Computed values

Calculations on Ba on Hf's site next to Sr on Hf's site in monoclinic HfO2 in P21/c (in its lowest form at each charge) with r2SCAN (remark: the pair may not be bound; not checked against measurements) yield a relaxation volume of the defect with charge -4, electron chemical potential at the VBM of 22.4 Å³, a relaxation volume for q = -4, E$_F$ at the CBM of 18.9 Å³, a dE_f/dε_∥ ((001) biaxial strain, tension positive, charge state -4, E$_F$ = E$_{VBM}$) of -711 meV/% and a dE_f/dε (uniaxial stress ∥ [100], tensile ε > 0, q = -4, E$_F$ = E$_{VBM}$) of -230 meV/%.
With r2SCAN, we obtain for a nearest-neighbor C$_{\mathrm{N}}$–Mg$_{\mathrm{Al}}$ pair in aluminum nitride (in its lowest form at each charge) (remark: the spin is unsure; not checked against measurements) a defect relaxation volume for q = 0 of 8.6 Å³, a formation energy sensitivity to equibiaxial tensile strain in the (001) plane for the defect with charge 0, ∂E$_{form}$/∂ε of -237 meV/%, a dE_f/dε for uniaxial stress ∥ [100] (ε > 0 in tension, q = 0, min. over orientations) of -106 meV/% and a highest slope of formation energy vs. tensile strain among defect orientations, uniaxial stress along [100], charge 0 of -42 meV/%.